When an O atom (of a hydroxyl; neighbours Ga at 1.92 Å (which has 4 O), Ga at 1.92 Å (4 O); H at 0.983 Å; 0.98 Å from the defect) at interstitial H (charge -1; as a hydroxyl; nearest metals Ga at 2.3 Å, Ga at 2.4 Å, Ga at 3.0 Å, Ga at 3.0 Å and Ga at 3.1 Å) in underdense amorphous InGaZnO₄ of density 5.53 g/cm³ is calculated with r2SCAN (remark: such values missed their lab check; a learned potential made the glass; metals trap two of the electrons, and in HSE06 such forms are almost never as stable as charge +1; includes a lasting rearrangement of the glass), the ¹⁷O quadrupolar coupling constant C_Q is 7.18 MHz and the asymmetry parameter η of the electric field gradient tensor is 0.57.